Computed values

compound & theory & remark & energy barrier for the surface reaction from the adsorbed initial state [eV] \\
\hline
the reaction Ru(CH3)F4* → RuF4* + CH3* on Ru(0001) & RPBE//rev-vdW-DF2 & further bonds break past the saddle & 0.36 \\